Calculated properties

Formula; Space group; Method; Remark; net magnetization [μB/atom]
V4FePd5; P4/m; r2SCAN; -; 0.00
CsAg; F-43m; PBE; -; 0.00
full-Heusler HfMnRh2; -; r2SCAN; -; 1.21
VOBr; Pmmn; r2SCAN+U+rVV10; -; 0.00
Ag2SnTe3; Cmc2_1; HSE06; -; 0.00
NaTi2Cl6; Fdd2; PBE; -; 0.33
CsAu3Te2; P63/mmc; r2SCAN; -; 0.00
La2ZnO2Cl4; P-4m2; r2SCAN+rVV10; -; 0.00
Tm2Au5; C2/m; PBE; 4f moments left out; 0.00
Sr4GeAs4; P-43n; r2SCAN; -; 0.00
YCo5P3; Cmcm; r2SCAN; -; 0.34
MnNi4Ge; F-43m; r2SCAN+rVV10; -; 0.96
NaLaVO4; P4/nmm; r2SCANh; -; 0.00
Rb2PtI2Br4; I4/mmm; r2SCAN+rVV10; -; 0.00
MnNiBi; P4/nmm; r2SCAN; -; 1.48
ThTi2N4; Pbcn; r2SCAN; -; 0.00
praseodymium arsenide; Fm-3m; PBE; 4f moments left out; 0.00
Zr2FeSb2; Pmn2_1; r2SCAN; -; 0.00
Sc3Cu4Si4; Immm; PBEsol; -; 0.00
BiOCl; P4/ncc; r2SCAN; -; 0.00
LiPrPtSn; P6_3mc; r2SCAN; 4f moments left out; 0.00
Ba2Mn2Sb2O; P6_3/mmc; r2SCAN+rVV10; -; 0.00
Mn2CrO6; P4_2/mnm; r2SCAN; the magnetic order is undecided; 0.00
Fe4I2Cl13; P-1; r2SCAN+rVV10; -; 0.00